Calculated properties

| compound | space group | system | theory | remark | result |
|---|---|---|---|---|---|
| pristine cobalt (0001) substrate | - | surface Co atom (bonded to 9 Co, and to Cl of the adsorbate; 0.1 Å above the adsorbate-free surface's top heavy atom; one of 4 alike) beside reacted WOCl4 (split into Cl3OW (on Co) and Cl (on Co)), areal coverage of 1.19 per square nanometer | r²SCAN ΔSCF on r²SCAN+rVV10 geometries | its lab check passed, but had no case like this; other products may be lower; about the mean of a spin-split line | Co 2p3/2 BE shift from the substrate signal -0.13 eV; initial-state contribution to the Co 2p3/2 core-level shift relative to the substrate peak -0.16 eV; final-state component of the Co 2p3/2 CLS (referenced to the substrate line) 0.03 eV |
| the transition state of the gas-phase silylation PtCl2(CO)2 + SiHCl3 → Pt(SiCl3)Cl(CO)2 + HCl | - | singlet path, step 1 of 2 | ωB97X-D3(BJ) | - | abs(ν_imag) 173 cm⁻¹; length of the additional Pt-H bond between the two reactants 1.76 angstrom; order of the additional platinum-hydrogen bond between the two reacting species from Mayer analysis 0.26; Hirshfeld fragment charge (first reactant) 0.03 e |
| Ni2Al3 | P-3m1 | free-standing 0.42 nm diameter [0001] nanowire, 5 atoms per repeat, as Al3Ni2 | PBEsol on rescaled r²SCAN geometries | not checked against measurements; run without spin, though it may be magnetic | energy per atom relative to the bulk crystal at 0 K 1.693 eV atom⁻¹; excess energy normalized by the nominal surface area at 0 K 2.11 J/m² |
| atomic hydrogen adsorbed on the Al-terminated (110) surface of Al₃Ta with 2.9 preadsorbed iodine atoms per nm² | - | surface cell area 1.4 nm² | rev-vdW-DF2 | - | nearest-neighbour H_ads–Ta_surf distance 1.79 angstrom |
| CH₃CH₂I(ads) → C₂H₅(ads) + I(ads) on Ru(0001) with 2.9 nm⁻² of preadsorbed trimethylenemethane | - | 1.02 nm² cell, tmm: trimethylenemethane | RPBE//rev-vdW-DF2 | it binds differently on the clean surface | difference in gas-referenced transition-state energy between the covered and clean surfaces (covered − clean) 2.81 eV |
| P on the Si site near the interface of HfSiO₄ on Si(001) | - | 3.2 Å beneath the top (001) surface of Si in contact with HfSiO₄, interface 1 | HISS | one site in one model; one charge is only metastable; the same calculation in HSE06 missed its lab check | (+1/0) charge transition level above the Si VBM 1.42 eV |
| 2H-tungsten diselenide | - | Hᵢ defect, spin-polarized, total moment 0 μB at charge state +1 and 1 μB at charge state 0 | HISS | such values missed their lab check | vertical emission energy for recombination of a conduction band electron with the defect in charge state +1 0.13 eV; vertical absorption energy for exciting an electron from the defect at charge 0 to the conduction band 0.89 eV; vertical emission energy for recombination of a valence band hole with the defect in charge state 0 0.65 eV; E_opt (vertical), hole photoionization to the valence band from charge +1 1.40 eV |
| amorphous In-Ga oxide (In:Ga = 1:5) | - | O atom (bonded to 3 Ga; 2.64 Å from the defect) at interstitial H (charge +1; as a hydroxyl; nearest metals Ga at 2.5 Å, Ga at 2.6 Å, In at 2.7 Å, Ga at 3.2 Å and Ga at 3.4 Å) | r²SCAN | such values missed their lab check; a learned potential made the glass; includes a lasting rearrangement of the glass | NQCC C_Q for ¹⁷O 6.98 MHz; ηQ 0.16 |
| β-Si₃N₄(0001) slab with 6.0 OH and 6.0 NH surface sites per nm² | - | reaction O-H* + WF6 → O-WF5* + HF (first ligand exchange), 1.50 nm² supercell | RPBE//r²SCAN+rVV10 | r2SCAN+rVV10 missed its lab check on barriers; a lower path may exist | ΔETS (vs. separated reactants) 1.66 eV; back-reaction barrier from the surface-bound products 0.80 eV |
| amorphous In-Ga-Zn oxide (In:Ga:Zn = 2:3:1) | - | O atom (bonded to 2 In and 2 Zn; 3.50 Å from the defect) at an O vacancy with one H 3.4 Å away (charge -1; as H on metal; the missing O was bonded to 2 In, 1 Ga and 1 Zn; the metals nearest to the vacant site are In at 1.5 Å, In at 1.8 Å, In at 2.6 Å, In at 2.8 Å and Ga at 3.4 Å) | HSE06 on r²SCAN geometries | such values missed their lab check; a learned potential made the glass; metals trap two of the electrons, and in HSE06 such forms are almost never as stable as charge +1; the sign means little, as η is near 1 | NQCC C_Q for ¹⁷O 1.47 MHz |
| NiSi (nickel monosilicide) | Pnma | Ge–C complex, with Ge substituting for Si and C sitting off-center in the Ni vacancy,, MnP-type structure, 96-site supercell | RPBE on rescaled r²SCAN geometries | not checked against measurements; may include binding to the vacancy beside C | binding energy Eb in the most energetically favorable arrangement identified (positive values indicate attraction) 0.150 eV |
| the reaction AlH2(acac)* → AlH2* + acac* on Al-terminated NiAl(100) | - | acac: acetylacetonate | rev-vdW-DF2 | this method missed its lab check; a bond is so stretched that an adsorbate may be little more than its pieces | transition-state energy relative to the adsorbed reactant 0.91 eV |
| amorphous Ga-Zn mixed oxide with a molar Ga-to-Zn ratio of 1:1 | - | O atom (bonded to 4 Zn; 3.13 Å from the defect) at an O vacancy (charge +2; the missing O was bonded to 2 Ga and 2 Zn; nearest metals Ga at 1.9 Å, Zn at 2.2 Å, Zn at 2.3 Å, Ga at 3.3 Å and Zn at 3.6 Å) | LAK on r²SCAN geometries | such values missed their lab check; a learned potential made the glass; includes a lasting rearrangement of the glass | NQCC C_Q for ¹⁷O -1.27 MHz |
| amorphous In-Zn mixed oxide with a molar In-to-Zn ratio of 1:2 | - | Zn atom (bonded to 4 O; 3.68 Å from the defect) at an O vacancy (charge 0; the missing O was bonded to 1 In and 3 Zn; nearest metals Zn at 1.5 Å, Zn at 1.7 Å, Zn at 1.8 Å, In at 2.8 Å and In at 2.9 Å) | r²SCAN | such values missed their lab check; a learned potential made the glass | electric quadrupole interaction constant C_Q(⁶⁷Zn) 14.5 MHz; ηQ 0.48 |
| amorphous In-Zn mixed oxide with a molar In-to-Zn ratio of 5:1 | - | Zn atom (bonded to 5 O at 1.98 to 2.10 Å), pristine, quenched model 5 | r²SCAN | such values missed their lab check; a learned potential made the glass | electric quadrupole interaction constant C_Q(⁶⁷Zn) 15.2 MHz; ηQ 0.22 |
| AlGaSb₂ | P4̄m2 | Niᵢ defect, chemically ordered alloy | HSE | a lower state may be missing; this method missed its lab check on levels | zero-phonon line (ZPL) for electron capture at q = +1 0.80 eV; lattice reorganization energy λ (e⁻ capture, initial q = +1) 0.16 eV; ⟨ħω⟩ (e⁻ capture, initial q = +1) 29 meV; S (Huang–Rhys, lower bound) for e⁻ capture at q = +1 5.7; classical barrier for nonradiative electron capture in the +1 charge state 0.62 eV; luminescence band maximum for radiative capture of an electron by the defect with charge +1 0.64 eV |
| Si dangling bond back-bonded to three O atoms near the Si(001)/SiO₂ interface, model 4 | - | 3.8 Å into the amorphous SiO2 from interface 1, total charge +1, reaction: Si-H + H on an anion → bare Si + H2 | r²SCAN + harmonic transition-state theory | one path at one site in one model; the bonds that change differ from those named; the reactants have a lower arrangement; only H's modes are counted; no tunnelling; the same calculation in HSE06 missed its lab check | forward H/D kinetic isotope effect at 125 °C 3.3; forward H/D kinetic isotope effect at 400 °C 2.2 |
| the reaction RuCl(CO)3* + AlH3Cl* → RuHCl(CO)3* + AlH2Cl* on Al/Ru-terminated RuAl(110) | - | - | r²SCAN+rVV10//rev-vdW-DF2 | the same calculation in rev-vdW-DF2 missed its lab check; the slab's lower magnetic state isn't used; further bonds break past the saddle | activation barrier with respect to the separately adsorbed reactants 0.94 eV |
| amorphous In-Ga mixed oxide with a molar In-to-Ga ratio of 1:1 | - | In atom (bonded to 5 O; 3.10 Å from the defect) at an O vacancy with one H 2.6 Å away (charge -1; as H on metal; the missing O was bonded to 2 In and 1 Ga; the metals nearest to the vacant site are Ga at 1.6 Å, In at 1.9 Å, In at 2.0 Å, Ga at 3.6 Å and In at 3.7 Å) | r²SCAN | such values missed their lab check, which had only other elements; a learned potential made the glass; metals trap two of the electrons, and in HSE06 such forms are almost never as stable as charge +1 | ¹¹⁵In C_Q -211 MHz; ηQ 0.43 |
| 2×1-reconstructed diamond(001) surface, otherwise fully H-terminated | - | reaction PH3(g) → PH2* + H* (dissociative adsorption) at the two atoms of one dimer (bare C and bare C), 1.01 nm² surface cell | RPBE//r²SCAN+rVV10 | not checked against measurements | binding energy before reaction (negative if bound) 0.09 eV; energy of reaction, from isolated reactants to product -2.24 eV |
| reaction C₂H₂* → 2 CH* on Si-terminated Mo₃Si(110) precovered with 17.7 Si per nm² | - | surface cell area 1.35 nm² | harmonic transition-state theory on r²SCAN+rVV10//rev-vdW-DF2 | the same calculation in rev-vdW-DF2 missed its lab check on clean surfaces' barriers; the surface itself rearranges; an adsorbed state may be short-lived; the search may have missed a lower arrangement of the layer; the barrier may be too low, as DFT didn't follow the whole path | common logarithm of the rate constant of the back reaction in s⁻¹ per site, at 300 °C and unit coverages -2.5 |
| amorphous SiO2 with 4.1 F per nm² | - | etch step (*O)2SiF2 + H(g) → (*O)SiF2• + *OH (H• breaking the Si-O back bond, from the O side), at a site with one Si that starts bonded to F at 1.56, F at 1.58, O at 1.60 and O at 1.61 Å, whose 1.61 Å bond breaks, 1.45 nm² cell | HSE06-D3(BJ)//r²SCAN+rVV10 | not checked against measurements; one patch of a glass that a learned potential made; one site of one small amorphous model; other bonds change too; the surface is metastable, as it has a lower form | ΔE_rxn from isolated reactants to product 0.63 eV |
| penetration of atomic nitrogen into the silicon-terminated (112) surface of tetragonal-phase WSi₂ | - | N areal density 1.2 nm⁻², from the energetically preferred site in the top 2.15 Å to that 2.15–4.3 Å below the surface | BEEF-vdW on rescaled rev-vdW-DF2 geometries | not checked against measurements; not the effective barrier, as the route passes a lower minimum that would trap the atom | saddle-point energy relative to the initial site, ZPE not included 1.26 eV |
| gaseous P(SiH3)2 | - | name: bis(silyl)phosphorus | G0W0@ωB97X-D3(BJ)//ωB97X-D3(BJ) | not checked against measurements | vertical ionization energy from occupied level 13 (counted from the HOMO, degenerate levels as one) 20.4 eV |